Simulation summary

Within r2SCAN+rVV10, the reaction SiHCl(g) + H* → SiH2Cl* (insertion in a surface bond) at a surface C atom on H-covered 4H-SiC(000-1) (0.98 nm² cell) is found to have a formed Si-C bond length in the final state (FS) of 1.85 Å and a formed Si-H bond length in the final state (FS) of 1.48 Å.